Simulation summary

Crystal & Symmetry & Theory & Remark & Result & measured \\
\hline
Ti$_{3}$WC & Pm-3m & r2SCAN & - & net magnetization 0.00 Bohr magnetons per atom & - \\
NiC$_{4}$N$_{3}$ & Fmmm & r2SCAN+rVV10 & - & E$_{form}$ 0.48 eV/atom & - \\
NaInS$_{2}$ & R-3m & G0W0 with the Bethe-Salpeter equation (from r2SCAN) & estimated for the indirect exciton, with the direct one at 3.30 eV & calculated optical bandgap at the G0W0/BSE level 3.05 eV & band gap 2.3 eV \\
Hg$_{3}$In$_{2}$Te$_{4}$ & C2/c & r2SCAN+rVV10 & - & E$_{form}$ -0.21 eV/atom & - \\